Calculated properties

crystal & system & theory & remark & O 1s core-level binding energy (CLBE, from the surface's pre-adsorption vacuum level, aligned to one measured peak) [eV] & XPS chemical shift of O 1s from the substrate component [eV] \\
\hline
monoclinic HfO$_2$($\bar{1}$11) hydroxylated to 2.3 bridged and 2.3 terminal OH groups/nm² & surface O atom (bonded to 2 H and Hf; donating an H bond to O; 0.1 Å above the adsorbate-free surface's top heavy atom) beside intact adsorbed AlEt3, adsorbate coverage of 0.76 per nm² & HSE06 ΔSCF on r2SCAN+rVV10 geometries & its lab check passed, but had no case like this; a bond of the surface opens & 538.61 & 3.42 \\